Calculated properties

formula & system & functional & remark & result \\
\hline
fluorinated (001) surface of monoclinic HfO$_{2}$ with a bridging F coverage of 7.6 nm⁻² & surface Hf atom (bonded to 4 O and 2 F, and to Cl of the adsorbate; 1.0 Å below the adsorbate-free surface's top heavy atom; Hf-O 1.93 to 2.24 Å, Hf-F 2.09 to 2.12 Å, Hf-adsorbate Cl 2.97 Å) beside intact adsorbed AlCl3, adsorbed at a surface density of 0.95 × 10¹⁴ per cm² & PBEsol ΔSCF on r²SCAN+rVV10 geometries & its lab check passed, but had no case like this; one of several forms of this termination; the surface is metastable, as it has a lower form; its calibration, in a metal, may not carry over; less sure for a transition metal in a compound & Hf 4f7/2 core-level binding energy (CLBE, from the surface's pre-adsorption vacuum level, aligned to one measured peak) 22.32 eV \\
α-cristobalite SiO2(101) with 4.9 single silanols per nm² & band of the antisymmetric Si-O stretch of O bonded to two Si (one mode per cell) at the reacting site before the step O-SiMe3* + AlMe3 → O-AlMe2* + SiMe4 (earlier: SiMe3(NMe2) binds at O-H and loses NMe2 as HNMe2), 1.6 nm² cell & PBEsol & not checked against measurements & IR band intensity per simulation cell (electric field along the surface normal) 350 km/mol \\